First-principles data

[r2SCAN+rVV10] In17N12 in P-4m2: density = 6.94 g/cm³, energy above competing phases = 32 meV/atom, cohesive energy = 3.63 eV/atom, states at Fermi level = 0.08 per eV per atom
[r2SCAN] K2Au3Si4O8 in P6/mmm: bulk modulus = 41 GPa
[r2SCAN+rVV10] Mg5TeSe3S in R3m, (01-18) surface: surface energy = 0.70 J/m²
[r2SCAN] RbHf3N4 in R-3m, (0001) slab: work function = 2.53 eV